First-principles data

rev-vdW-DF2//r²SCAN+rVV10 run on HCl-exposed hydroxylated wurtzite ZnO(0001) surface (initially 5.6 bridging OH per nm², 1.8 HCl per nm² adsorbed), removal of one surface atom as ZnCl2(g), lateral cell area of 1.08 nm² (remark: not checked against measurements; a rebuilt layer, which a real surface needn't reach; an upper bound; the polar slab has an unscreened field) finished: E_removal (easiest site found, any ligands from the surface) = 4.45 eV
GGA-PBEsol run on Σ9 (114)[1-10] symmetrical tilt grain boundary of face-centred cubic Au (remark: not checked against measurements; a lower structure may exist; the work of separation may be too high; may not be converged; may depend on the cell's size) finished: ideal work of separation = 2.08 J m⁻²
r²SCAN+rVV10 run on XeF2 on β-Si3N4(0001) with surface coverages of 6.0 OH/nm² and 6.0 NH/nm², adsorbed as the whole molecule, 0.67 per square nanometre (remark: the surface is metastable, as it has a lower form; at best metastable, as a reacted form is lower in r2SCAN+rVV10) finished: net charge of the adsorbed species by Bader partitioning = 0.00 e, adsorption-induced change in vacuum level, ΔE_vac = -0.11 eV
HSE06 hybrid DFT run on H_i in a-Ga-Zn-O (Ga:Zn = 2:1), local coordination 2 Zn, mean of 3 sites (remark: a learned potential made the glass; not checked against measurements; in r2SCAN it would probably ionise first at some sites) finished: E_a,min of a single metal-to-metal H hop, q = -1 = 1.11 eV
rev-vdW-DF2//r²SCAN+rVV10 run on α-cristobalite SiO2(101) with 4.9 single silanols per nm², reaction O-SiMe3* + O3 → O-SiMe2(OOOMe)* (oxidant's insertion; following O-H* + SiMe3(NMe2) → O-SiMe3* + HNMe2; the grafted Si is bonded to one O of the surface), 1.63 nm² cell (remark: not checked against measurements) finished: E_ads before reaction (negative = bound) = -0.28 eV, reaction energy from separated reactants to product = -2.83 eV, E_rxn at the most stable site found (product vs. separated reactants) = -2.94 eV
PBE0-D3(BJ)//ωB97X-D3(BJ) run on gas-phase ion-pair formation e⁻ + Al(hfac) → Al⁺ + hfac⁻ + e⁻, hfac: hexafluoroacetylacetonato (remark: not checked against measurements) finished: thermodynamic threshold (T = 0 K) = 7.27 eV
r2SCAN meta-GGA run on GaN (space group P6_3mc, no. 186), wurtzite, equibiaxial tensile strain in the (10-10) plane, out-of-plane stress relaxed finished: separation of the gallium–nitrogen neighbours most extended by the load when biaxially strained by 10% = 2.138 Å, separation of the gallium–nitrogen neighbours most extended by the load when biaxially strained by 12% = 2.193 Å
scalar-relativistic CCSD(T) run on isolated neutral Mg–Mo diatomic system, lowest-lying state found, measured from the free-atom dissociation limit (remark: not checked against measurements; less sure, as one determinant describes the pair poorly) finished: interaction energy at a separation of 0.8 Å = 215.8 eV, interaction energy at a separation of 1.8 Å = 5.385 eV
scalar-relativistic CCSD(T) run on isolated neutral Sb–Ta diatomic system, energies in the center-of-mass system, collision at zero impact parameter, lowest state found (remark: not checked against measurements; lacks spin-orbit coupling, which matters here) finished: minimum internuclear distance at a collision energy of 1 eV = 2.009 Å, minimum internuclear distance at a collision energy of 3 eV = 1.931 Å, minimum internuclear distance at a collision energy of 10 eV = 1.769 Å, minimum internuclear distance at a collision energy of 30 eV = 1.542 Å, minimum internuclear distance at a collision energy of 100 eV = 1.251 Å
HSE06 hybrid DFT run on 2H-WSe2, substitutional niobium on the tungsten site (Nb_W), atoms exchanged with reservoirs of the pure elements (remark: a hybrid suits this metal reservoir poorly; not checked against measurements) finished: E_form (E_F at midgap) = -1.64 eV, stable charge state q at midgap E_F = -1 e, defect formation energy ΔH_D,q (q = 0, E_F = E_V) = -1.04 eV, defect formation energy ΔH_D,q (q = -1, E_F = E_V) = -0.89 eV
r²SCAN on HSE06 geometries run on m-HfO2, substitutional aluminum on the hafnium site (Al_Hf), charge +1, spin 1, about C1 symmetry, nucleus: Al with 6 O at 1.84 to 2.10 Å, part of the defect, 2.1 Å from the atom with the most spin (remark: a lower, rearranged state exists) finished: ²⁷Al C_Q = 5.70 MHz, site spin magnetisation (Voronoi-cell integration) = -0.010 electrons
ωB97M-V/C-PCM//B3LYP-D4 run on aqueous cleavage of the B-O bond of B(OH)2-OSi(OH)3 (a cluster model of borosilicate glass) by H2O2 (keeping its O-O bond), 3 additional explicit water molecules, 1 M etchant, associative mechanism (remark: this method missed its lab check; the change with temperature is unreliable) finished: common logarithm of the transition-state theory (TST) rate per bond per second in 1 molar etchant at 80 °C = 0.8